DFT results

[B3LYP-D4/C-PCM with no outer waters] [NiCl3(H2O)3]⁻ in aqueous solution, octahedral, triplet: bond length from Ni to Cl = 2.412 Å, bond length from Ni to water = 2.166 Å
[B3LYP-D4/C-PCM with no outer waters] [NiCl2(OH)(H2O)3]⁻ in aqueous solution, octahedral, triplet: bond length from Ni to Cl = 2.412 Å, bond length from Ni to hydroxide = 2.016 Å, shortest bond length from Ni to water = 2.155 Å, longest bond length from Ni to water = 2.260 Å